Calculated properties

With r2SCAN, we obtain for Ti3CrCo4Si4 [Pm] an ω_max(Γ) without LO-TO splitting of 462 cm⁻¹.

Calculations on BeMoO3 [P21] with r2SCAN yield an atomic volume of 9 A^3/atom.

With r2SCAN, we obtain for Ti5Si2O [Immm] a net magnetic moment μ of 0.0 μ_B/atom.

With r2SCAN, we obtain for PaMnCoSi2 [P4/nmm] an atomic volume of 15 A^3/atom.

With r2SCAN, we obtain for the (100) facet of Rb3K4Mg8Ga8(NO)F48·H2O [P1] a surface energy γ of 0.6 J/m².

Calculations on ZnCo3Fe7GeO16 [Cm] with r2SCAN+U yield a ΔHf of -1.6 eV/atom.

With r2SCAN, we obtain for Mn3RhH [P6_3/mmc] a G-modulus of 58 GPa and a Young's modulus of 149 GPa.

Calculations on YWN3 [Cmme] with HSE06 yield a calculated direct band gap of 2.75 eV.

Calculations on PbAlO(BO3) [Pnma] with r2SCAN+U+rVV10 yield a ΔHf of -2.6 eV/atom.

With r2SCAN+U, we obtain for CuInTc2O6 [R3] a max. atomic moment of 1.58 Bohr magnetons, a magnetization of 0.00 T and an energetic preference for ferromagnetism over the lowest-lying alternative ordering of -156 meV per magnetic atom.

With r2SCAN+rVV10, we obtain for the (001) facet of NaCdInBi2 [P2/m] a surface energy γ of 0.3 J/m².

Calculations on CoGaTaS5 [P2_1/m] with r2SCAN+rVV10 yield a mass per unit volume of 5.13 g cm⁻³, a formation energy with respect to competing phases of 35 meV atom⁻¹, an E_coh per atom of 4.82 eV/atom and a DOS(EF) of 0.09 per eV per atom.